Calculated properties

Within LAK on r2SCAN geometries, an In atom (bonded to 5 O; 3.85 Å from the defect) at interstitial H (charge -1; as a hydroxyl; nearest metals In at 2.4 Å, In at 2.7 Å, In at 2.8 Å, Ga at 2.9 Å and In at 3.4 Å) in a-In–Ga–Zn–O with cation ratio In:Ga:Zn = 10:1:1 (remark: such values missed their lab check, which had only other elements; a learned potential made the glass; the structure isn't a minimum in HSE06; it may ionize in a larger cell; metals trap two of the electrons, and in HSE06 such forms are almost never as stable as charge +1; includes a lasting rearrangement of the glass) is found to have a ¹¹⁵In nuclear quadrupole coupling constant (C_Q) of -188 MHz. Br migration by the interstitial mechanism in IrSi (space group Pnma) (at rest Br takes a site of Si and pushes that atom out) was studied in RPBE on rescaled r2SCAN geometries (remark: not checked against measurements; the lowest interstitial has a host atom off its site, which may take a high barrier to reach; the small cell strains the interstitial, raising its energy; the small cell strains the saddle, raising its energy), where its classical migration barrier in the [010] direction (no zero-point correction) equals 1.34 eV and its diffusion barrier along [010] with r2SCAN zero-point correction equals 1.34 eV. Within HSE06+D3(BJ), a vacant O site near the amorphous HfO2/monolayer WS2 interface (layer: amorphous HfO2, distance from interface 2: 4.3 Å, bonded atoms: 4 Hf) (remark: one site in one model) is found to have an integrated spin density in charge state 0 of 0.00 μ_B and a nearest Hf–Hf spacing across the vacancy for q = 0 of 3.02 Å. Within HSE06 on r2SCAN geometries, a Zn atom (bonded to 4 O; to 5 O without the defect; 2.08 Å from the defect) at an O vacancy (charge 0; the missing O was bonded to 1 In, 1 Ga and 2 Zn; nearest metals In at 1.6 Å, Ga at 1.9 Å, Zn at 2.1 Å, Zn at 2.1 Å and Zn at 3.5 Å) in a-In–Ga–Zn–O with cation ratio In:Ga:Zn = 1:3:6 (remark: such values missed their lab check; a learned potential made the glass) is found to have a ⁶⁷Zn quadrupole coupling C_Q (eQV_zz/h) of -18.2 MHz. Within binary-encounter-Bethe (BEB) theory on G0W0 levels//ωB97X-D3(BJ), gaseous GeO2 (name: germanium dioxide) (remark: this method missed its lab check) is found to have a maximum of the total ionization cross section σ_ion(E) for electron collisions of 6.12 Å². Within rev-vdW-DF2, the reaction CCH2CHCCCHCHC* → CCHCHCCCHCHC* + H* on Ir(100) (remark: not checked against measurements) is found to have a reaction energy with each species adsorbed separately of -0.18 eV. The point defect Co_{La} in A-La2O3 (charge +1, spin 5/2, about C3v symmetry, nucleus: La with 7 O at 2.36 to 2.67 Å, 3.99 Å from the atom with the most spin, mean of 6 alike) was studied in r2SCAN on HSE06 geometries, where its site spin magnetisation (Voronoi-cell integration) equals 0.005 electrons. Within RPBE-D3//r2SCAN+rVV10, PH3 on fluorinated MgO(111) (13.1 bridging F/nm²) (1.09 intact molecules per nm²) (remark: not checked against measurements) is found to have an energy of adsorption, negative when adsorption is favorable of -0.19 eV.